amorphous indium gallium zinc oxide with an atomic ratio of In:Ga:Zn = 2:1:1, O atom (bonded to 2 In and 2 Zn; 2.58 Å from the defect) at an O vacancy holding one H (charge -1; as H on metal; the missing O was bonded to 3 In and 1 Zn; nearest metals In at 1.8 Å, In at 2.1 Å, Zn at 2.2 Å, In at 2.3 Å and Ga at 3.2 Å) by r2SCAN (remark: not checked against measurements; a learned potential made the glass; it may ionize in a larger cell; metals trap two of the electrons, and in HSE06 such forms are almost never as stable as charge +1; without the cell's charged background, about 0.2 eV higher per unit of positive charge; with the core hole its sign may differ) => initial-state O 1s core-level shift (CLS) from the mean O binding energy in the defect-free film -0.58 eV, defect-induced initial-state shift in the O 1s binding energy of the same atom -0.12 eV
reaction 11/2 Al(N(CH3)2)3(g) + Ni(CH2CHCH2)Cp(g) → NiAl3(s) + 5/2 AlCp(g) + 12 CH3NCH2(g) + 9/2 HCN(g) + 16 H2(g) by ωB97M(2) with measured sublimation enthalpies and rev-vdW-DF2's formation energy of the solid (remark: the same calculation in ωB97M-V missed its lab check) => ΔH_rxn(298 K) 27.91 eV
cyclo[CH2CH2CH2CH2CH] adsorbed on Al/Cu-terminated θ-CuAl2(101) by rev-vdW-DF2 (remark: this method missed its lab check) => ΔE_form (ref. CH4(g) and H2(g)) 3.53 eV
thermal Ir ALD on Ir(211) (Ir(COD)Cp/purge/O2/purge/H2/purge), doses: 10 Pa for 2 s then 100 Pa for 10 s then 100 Pa for 10 s, with 5 s purges, cod: 1,5-cyclooctadiene by a mean-field microkinetic model on optB88-vdW//rev-vdW-DF2 (worse than guessing on published processes) (remark: this model missed its lab check; every site acts as a step edge in the model; the precursor already loosens a ligand as it lands; the model has no sink for the precursor's carbon, so any that stays limits growth; etching; that may be false, as this functional puts deposition too far uphill; the outcome rests on a by-product's vapour pressure, which is very unsure; etching may be this functional's error) => net Ir GPC at 400 °C -0.53 atoms/nm²
bare Si(111), with adatoms and rest atoms (2×2), O atom (in ClMoO2; bonded to Mo, and to Si of the surface; one of 2 alike) of reacted MoO2Cl2 (split into ClMoO2 (on Si) and Cl (on Si)), coverage 0.65 per nm² by PBEsol ΔSCF on r2SCAN+rVV10 geometries (remark: its lab check passed, but had no case like this; the real surface's full reconstruction is left out; other products may be lower; less sure, as electrons probably drifted into a level that the hole pulls down) => EB(O 1s) (adsorbate-free surface E_vac = 0, calibrated to one experimental line) 535.75 eV
β-Si3N4 [P63/m], vanadium dopant on a Si site, charge -2, spin 3/2, about Cs symmetry, nucleus: Si with 4 N at 1.65 to 1.77 Å, 3.0 Å from the atom with the most spin, mean of 2 alike by DD-PBE0 on HSE06 geometries => integrated spin magnetization in the atom's Voronoi volume 0.016 electrons
GaN, Os dopant on a Ga site (Os_Ga), charge +2, spin 1/2, about Cs symmetry, nucleus: N with 1 Os at 1.96 Å and 3 Ga at 2.01 to 2.03 Å, 1.96 Å from the atom with the most spin by HSE06 => spin-up minus spin-down p occupation in the atom's PAW sphere 0.031 electrons
Co on Si sites of the (101) twin boundary in the C54 polymorph of TiSi2, solute density 2.49 per nm², axis labels chosen so that a < b < c by PBEsol + Landauer transport (remark: the same calculation in r2SCAN missed its lab check on pure metals' clean boundaries; the functionals differ widely on the added resistance; what a magnetic solute adds depends strongly on the functional; the functionals differ on the solute's moment; may not be converged) => impurity-induced excess boundary resistance (resistance × area) 0.121 fΩ m², areal resistance 1.09 fΩ m², mean probability of electron backscattering at the interface 41.2 %, area-normalised Landauer conductance, G/A 0.3776 ×10¹⁵ S/m²
InP, complex formed by a vacancy on the P sublattice and a S dopant on a P site (V_P–S_P), charge +1, spin 1/2, about C1 symmetry, nucleus: In with 3 P at 2.56 to 2.60 Å and 1 In at 3.22 Å, with the most spin by DD-PBE0 on HSE06 geometries (remark: this charge is never the stable one) => integrated spin magnetization in the atom's Voronoi volume 0.253 electrons
m-ZrO2, complex formed by a Si dopant on a Zr site and a Ga dopant on a Zr site (Si_Zr–Ga_Zr), charge -1, atom: O with 1 Si at 1.66 Å, 1 Ga at 2.03 Å and 1 Zr at 2.15 Å, 1.7 Å from the defect by PBEsol ΔSCF on r2SCAN geometries (remark: such values missed their lab check) => ΔEB(O 1s) relative to the same site in the perfect lattice 0.66 eV, O 1s core-level binding energy shift relative to the average over O sites in the perfect crystal 0.44 eV
amorphous indium gallium zinc oxide with an atomic ratio of In:Ga:Zn = 1:4:1, H atom (of a hydroxyl; nearest O at 0.993 and 1.70 Å; its O has Ga at 2.06 Å (which has 5 O), In at 2.12 Å (5 O)) at interstitial H (charge -1; as a hydroxyl; nearest metals Ga at 2.4 Å, In at 2.4 Å, Ga at 2.5 Å, Zn at 2.6 Å and Ga at 2.7 Å) by r2SCAN (remark: such values missed their lab check, which had only other elements; a learned potential made the glass; metals trap two of the electrons, and in HSE06 such forms are almost never as stable as charge +1) => electric quadrupole coupling constant C_Q of the ²H nucleus 0.201 MHz, EFG asymmetry parameter η 0.15
MoO2Cl2 adsorbed on fluorinated hexagonal La2O3(0001), with 15.0 F per nm², coverage 0.83 per nm², intact by rev-vdW-DF2//r2SCAN+rVV10 (remark: not checked against measurements; one of several forms of this termination; the surface is metastable, as it has a lower form) => Ead (negative values indicate attraction to the surface) -0.81 eV
rock salt GaN with Ca on 8.33% of the cation sites and Sn on 8.33% of the cation sites, stress-free, one quasi-random Ga40Ca4Sn4N48 cell by r2SCAN+rVV10 => mean Bader net atomic charge on gallium 1.71 e, mean Bader net atomic charge on tin 2.19 e, mean Bader net atomic charge on calcium 1.45 e, mean Bader net atomic charge on nitrogen -1.73 e
Sn(OH)3–OIn(OH)2(H2O) model cluster of an In-, Ga-, Zn- or Sn-containing oxide (e.g. IGZO, ITO) undergoing Sn–O bond cleavage by OH⁻ in water, microsolvated by 3 additional H2O, c(etchant) = 1 mol/L, bond hydrolysis by LC-ωPBE-D3(BJ)/SMD//B3LYP-D4 (remark: this method missed its lab check; the change with temperature is unreliable; the metal has fewer neighbors than in many solids, so may react far more easily than its film; the metal may hold too few waters; ωB97M-V's barriers on metals are below measured ones; forms with a further bridge, which can be much lower, were left out) => log10(k_Eyring/s⁻¹) per bond at 80 °C with 1 mol/L etchant 5.4
a-GaZnO (Ga:Zn = 1:1), O atom (of those within 4 Å) whose 1s level changes most at an O vacancy (charge +2) by r2SCAN ΔSCF (remark: not checked against measurements; a learned potential made the glass; without the cell's charged background, about 0.2 eV higher per unit of positive charge; most sites include a lasting rearrangement of the glass) => avg. ΔBE(O 1s) (36 sites, vs. mean O BE of the defect-free film) 0.43 eV, lowest of 36 site-resolved oxygen 1s binding-energy shifts, with the oxygen mean in the defect-free film taken as zero -1.02 eV, O 1s core-level shift (CLS) from the mean O 1s BE of the defect-free film, maximum across 36 sites 1.34 eV, chemical shift of the O 1s binding energy with respect to its average in the defect-free film, averaged over the 12 O atoms bound to 2 Ga and 1 Zn 0.39 eV, chemical shift of the O 1s binding energy with respect to its average in the defect-free film, averaged over the 3 O atoms bound to 2 Ga and 2 Zn 0.49 eV, mean shift in O 1s core-electron binding energy (ΔCEBE) across the 5 sites whose first coordination shell is 3 Ga, measured from the O average in the defect-free film 0.91 eV
gaseous BiO, name: bismuth monoxide by binary-encounter-Bethe (BEB) theory on G0W0 levels//ωB97X-D3(BJ) (remark: this method missed its lab check) => peak electron-impact total ionization cross section (TICS) 6.77 Å²